{"compound": "ZnCu2La2", "space_group": "Immm", "method": "DFT (r2SCAN)", "volume [Å³ per atom]": 22}
{"compound": "VAg2BaS4", "space_group": "I222", "method": "DFT-PBEsol", "remark": "without LO-TO splitting", "top optical phonon [cm⁻¹]": 420}